First-principles data

* Fe3Si (space group Fm-3m): BLYP total magnetic moment per atom 1.24 μB per atom [experiment: saturation moment per atom 1.21 μB (D0_3 (AlFe3 type), 6.5 K)]